First-principles data

Task: estimate the transition-state theory on r2SCAN+rVV10 result for one NH3 molecule in organosilicate glass (SiCOH) with one methyl group to three Si (modelled as Si30C10O55H30) (at one cell's bottleneck, centred 1.25 Å from the nearest atom of the undisturbed glass, closest contact H to O 2.10 Å) (remark: not checked against measurements; the glass is a bond-switching model; may hold only below about 10^5 Pa; a lower path may be missing; uncertain by an order of magnitude or more; a real film may be far more permeable).
Answer: log10 of that cell's dilute-gas permeability in mol/(m s Pa) at 25 °C -22.0

Task: estimate the harmonic transition-state theory on rev-vdW-DF2 result for O* + HBr* → Br* + OH* on Mo(111) (remark: this method missed its lab check on barriers).
Answer: log10 of the forward rate constant in site⁻¹ s⁻¹ at 200 °C and unit coverages 12.2, log10 of the forward rate constant in site⁻¹ s⁻¹ at 300 °C and unit coverages 12.2, log10 of the forward rate constant in site⁻¹ s⁻¹ at 400 °C and unit coverages 12.3 and log₁₀(k_−1/s⁻¹), reverse step, per site with θ = 1 for each reacting adsorbate, T = 300 °C -3.1

Task: estimate the HSE result for a substitutional fluorine impurity (F_O) in an amorphous oxide of In and Ga in the atomic ratio 1:2 (O site, host d(O–Ga) = 1.90, 1.90, 1.97 Å and d(O–In) = 2.54 Å, EF = E_CBM, μ = ½E(F2) and ½E(O2)) (remark: a learned potential made the glass; not checked against measurements; one site in one model; includes a lasting rearrangement of the glass).
Answer: formation energy of the defect in the -1 charge state 2.01 eV

Task: estimate the ωB97M-V/SMD//B3LYP-D4 with 12 explicit outer waters plus a DLPNO-CCSD(T) correction found without them result for ligand exchange in water ([Cu(H2O)4]⁺ + CN⁻ ⇄ [Cu(CN)(H2O)3] + H2O) (ligand, in any protonation state: cyanide) (remark: the same calculation in ωB97M-V/SMD missed its lab check; the method's mean absolute error on like measurements is 2.3 log units).
Answer: log stability constant (log₁₀ K) at 25 °C 15.9